Calculated properties

| crystal | system | theory | remark | result |
|---|---|---|---|---|
| gas-phase oxidative-addition pathway from PtCl2(CO)2 + Cl2 to PtCl4(CO)2 | - | r2SCAN-D4//ωB97X-D3(BJ) | the same calculation in ωB97M-V missed its lab check on activation energies; spin-contaminated | ΔH‡ (298 K, singlet path, vs. separated reactants) 176.5 kJ/mol |
| gas-phase oxidative addition MoHCp(CO)2 + SiH2Cl2 → MoH(SiH2Cl)CpCl(CO)2 | - | PBE0-D3(BJ)//ωB97X-D3(BJ) | the same calculation in ωB97M-V missed its lab check on activation energies | ΔH‡ (298 K, singlet path, vs. separated reactants) -59.4 kJ/mol |
| Ta(CH$_3$O)$_3$(NH$_2$)$_2$ + NH$_3$ → Ta(CH$_3$O)$_2$(NH$_2$)$_3$ + CH$_3$OH (gas-phase protonolysis) | - | PW6B95-D3(BJ)//ωB97X-D3(BJ) | the same calculation in ωB97M-V missed its lab check on activation energies; the saddle lies below the separated products | ΔH‡ (298 K, singlet path, vs. separated reactants) 39.9 kJ/mol |
| the gas-phase protolysis SiCl2(CH3)2 + HCl → SiCl3CH3 + CH4 | - | PBE0-D3(BJ)//ωB97X-D3(BJ) | the same calculation in ωB97M-V missed its lab check on activation energies | ΔH‡ (298 K, singlet path, vs. separated reactants) 168.8 kJ/mol |
| gas-phase abstraction Ti(CH3)2Cp2 + Cl → Ti(CH2)(CH3)Cp2 + HCl | - | PBE0-D3(BJ)//ωB97X-D3(BJ) | the same calculation in ωB97M-V missed its lab check on activation energies; the saddle lies below the separated products | ΔH‡(298 K) relative to separated reactants on the doublet surface -75.3 kJ/mol |
| TaH$_2$F$_3$ + H$_2$ → TaH$_3$F$_2$ + HF (gas-phase protonolysis) | - | PBE0-D3(BJ)//ωB97X-D3(BJ) | the same calculation in ωB97M-V missed its lab check on activation energies; the saddle lies below the separated products | ΔH‡ (298 K, singlet path, vs. separated reactants) 127.3 kJ/mol |
| the gas-phase protolysis HfF3I + HI → HfF2I2 + HF | - | CCSD(T)//ωB97X-D3(BJ) | the same calculation in ωB97M-V missed its lab check on activation energies; the saddle lies below the separated products; its basis overbinds saddles with such heavy atoms, so the barrier is probably too low | ΔH‡ (298 K, singlet path, vs. separated reactants) 30.7 kJ/mol |
| the gas-phase reaction Hf(MeCp)2(CH3)2 + SiH3OSiOSiH3 → Hf(Si(CH3)(OSiH3)2)(MeCp)2(CH3) | second reactant: a molecular model of a twofold Si, which is a silylene; surface modeled: silica | PBE0-D3(BJ)//ωB97X-D3(BJ) | not checked against measurements | ΔH‡ (298 K, singlet path, vs. separated reactants) -26.6 kJ/mol |